Si(100)-(2×1), with one H on each dimer atom, reaction aniline → NHPh* + H* (by N-H scission, opening one of the surface's Si-Si bonds), 1.18 nm² cell
functional: r²SCAN+rVV10
remark: this method missed its lab check on barriers; the saddle covers only part of the step
activation barrier (from the adsorbed state): 1.08 eV
transition-state energy (relative to the separated reactants): 0.71 eV

OH-terminated SiO2(101) (α-cristobalite, single silanols, 4.9 OH nm⁻²), etch step (*O)3Si(OCH3) + H2O(g) → (*O)2Si(OCH3)(OH) + *OH (H2O breaking the Si-O back bond), 1.63 nm² surface cell
functional: rev-vdW-DF2//r²SCAN+rVV10
remark: r2SCAN+rVV10 missed its lab check on barriers
activation barrier (from the adsorbed state): 1.75 eV
transition-state energy (relative to the separated reactants): 1.08 eV
reverse barrier: 0.40 eV